Calculated properties

According to binary-encounter-Bethe (BEB) theory on G0W0 levels//ωB97X-D3(BJ), gaseous Ni(C2H4) (name: (ethylene)nickel) (remark: not checked against measurements) has an electron collisional ionisation rate coefficient in a Maxwellian plasma with kT_e = 2 eV of 1.1e-15 m³/s, an electron collisional ionisation rate coefficient in a Maxwellian plasma with kT_e = 3 eV of 5.3e-15 m³/s, an electron collisional ionisation rate coefficient in a Maxwellian plasma with kT_e = 5 eV of 2.3e-14 m³/s and an electron collisional ionisation rate coefficient in a Maxwellian plasma with kT_e = 10 eV of 9.3e-14 m³/s.
According to LAK on r2SCAN geometries, an In atom (with a share of the trapped electrons; neighbours O at 2.12, 2.15 and 2.18 Å; nearest metal Zn at 2.76 Å; 1.23 Å from the defect) at an O vacancy (charge 0; the missing O was bonded to 2 In and 1 Zn; nearest metals In at 1.2 Å, In at 2.1 Å, Zn at 2.2 Å, Zn at 3.1 Å and In at 3.4 Å) in amorphous InZnO_x (In/Zn = 5/1) (remark: such values missed their lab check, which had only other elements; a learned potential made the glass) has an indium-115 quadrupolar coupling C_Q of 203 MHz and an EFG asymmetry parameter η of 0.10.